First-principles data

osmium antimonide OsSb₂ (space group Pnnm), (100) surface plane, 14.9 Å film by r2SCAN -> average nearest-neighbor distance 2.606 Å, slab thickness d between the centres of the outermost atoms 14.20 Å, shortest nearest-neighbor distance 2.554 Å
copper gallium aluminum oxide CuGaAl₄O₈ (space group F4̄3m) by vdW-DF-cx -> N(E) within ~0.4 eV of EF 0.055 states/eV per atom
cristobalite-type GeO₂ (space group P4₁2₁2) by PBEsol -> single-crystal elastic constant C44 43.15 GPa
NiWO4 (space group P2/c), (001) surface, 9.8 Å film by r2SCAN (remark: not the ground state; doubtful: it includes the strain energy of another functional's geometry) -> surface energy per unit area 1.4 J/m^2
(0001) α-quartz SiO₂ surface (space group P3₂21), 9.2 Å film by vdW-DF -> surface energy per unit area 2.4 J/m^2; vs observed: SiO2 (quartz, P3121): mean surface energy 0.78 J/m² (powder)
Mo2SeTe3 (space group P3m1), Bi substituting for Se, 1 in 4 by r2SCAN+D3(BJ)-ATM -> calculated largest energy gap near the Fermi level 0.422 eV, calculated energy separation between the highest filled and lowest empty states 0.000 eV
CoNi (space group Fd-3m) by PBEsol -> average volume per atom 10 Å3/atom
intermetallic IrPt (space group P4/mmm) by r2SCAN -> N(E) within ~0.4 eV of EF 1.301 states/eV per atom, free-carrier plasma energy averaged over all directions 8.471 eV, intraband plasma frequency ωp (E ∥ ab) 8.277 eV, intraband plasma energy for polarisation parallel to the c axis 8.848 eV, directionally averaged resistivity–mean free path product 4.070 10⁻¹⁶ Ω m², bulk resistivity × MFP, basal plane 4.315 10⁻¹⁶ Ω m²
tantalum niobium carbide Ta₃NbC₃ (space group R3m), N_{C} (site 2 of 3), 1 in 12 by vdW-DF-C09 -> N(E) within ~0.4 eV of EF 0.315 states/eV per atom
SnGe₄SiN₈ (space group C2/m), neutral Si_{Ge} (6-fold site), 28-atom cell, from the pure elements by PBE (remark: doubtful) -> defect formation enthalpy ΔHf -2.1 eV
CdCs₂SeSO₆ (space group R3m) by LDA -> polycrystalline shear modulus in the Voigt-Reuss-Hill approximation 21.96 GPa, VRH Young's modulus 57.56 GPa, max. Γ phonon freq. (computed cell) 922.2 cm^-1, Poisson's ratio from the Hill-averaged bulk and shear moduli 0.310, polycrystalline P-wave velocity 3.949 km s⁻¹, polycrystalline shear wave velocity 2.071 km s⁻¹
MnP₂GeSe₆, neutral Ge_{P} in a sheet, 30-atom cell by HSE06 -> EA 5.5 eV
intermetallic Fe₃CoNi₈ (space group Cmmm), neutral V_{Ni} (site 2 of 3), 24-atom cell, from the pure elements by LDA (remark: doubtful: it includes the strain energy of another functional's geometry) -> defect formation enthalpy ΔHf 2.3 eV
zirconium oxide ZrO₂ (space group P4₂/nmc), (101) surface plane, 5.9 Å film by PBEsol -> EA 3.0 eV; vs observed: ZrO2 (phase not stated): electron affinity 2.5 eV
gallium aluminum arsenide Ga₂AlAs₃ (space group P3m1), (112̄0) surface plane, 8.0 Å film by PET-OMat-S (machine-learned potential) -> surface energy per unit area 0.6 J/m^2
Ge3Si7 (space group Cm), Ga substituting for Ge (site 1 of 3), 1 in 9 by rev-vdW-DF2 (remark: doubtful: the cell isn't fully relaxed) -> energy of substitution 0.5 eV